Zr2NbSn in P4/mmm | r²SCAN | unscreened plasma energy of free electrons: 3.82 eV | least unscreened plasma energy over polarisations: 3.53 eV | lowest plasmon: 17.31 eV | sunlight absorbed by an opaque piece: 43 % | daylight through a 10 nm film: 20 % | width of hyperbolic range: 0.00 eV
Hf<sub>2</sub>Rh<sub>2</sub>In in #127 | r²SCAN | states at Fermi level with spin-orbit coupling: 0.57 per eV per atom
Sr2CuFeO6 in P4/mmm | r2SCAN+U | formation energy: -1.93 eV per atom
SrNiN in #62 | r²SCAN | mean Bader charge (Sr): 1.43 e | mean Bader charge (Ni): 0.08 e | mean Bader charge (N): -1.51 e
Na<sub>2</sub>FeReO<sub>6</sub> in #148 | r2SCAN+U | formation energy: -1.91 eV per atom
ScTiN<sub>2</sub> in #123 | r²SCAN | reflectance (450 nm): 22 % | reflectance (550 nm): 17 % | reflectance (633 nm): 16 % | reflectance (650 nm): 16 %
Fe6IrGe in P4/mmm | r²SCAN | states at the Fermi level: 0.62 per eV per atom
BeP<sub>2</sub>O<sub>6</sub> in #20 | r2SCAN shifted to the HSE06 gap | refractive index at 589 nm (along a): 1.52 | refractive index at 589 nm (along b): 1.53 | refractive index at 589 nm (along c): 1.53